DFT results

Task: estimate the GGA-PBEsol result for Ag$_{3}$TeS$_{3}$F in R3m.
Answer: E$_{f}$ -0.28 eV atom⁻¹

Task: estimate the GGA-PBEsol result for Co$_{5}$W in P-62m.
Answer: E$_{f}$ -0.01 eV atom⁻¹